{"formula": "4H-SiC", "case": "complex formed by a carbon interstitial and the oxygen interstitial, 4H host, C1-symmetric defect of net charge 0", "xc": "PBEsol at r2SCAN's lattice", "mean distance from C to 2 C neighbours (for the defect's C) [Å]": 1.516, "bond length O-C (at the defect) [Å]": 1.464}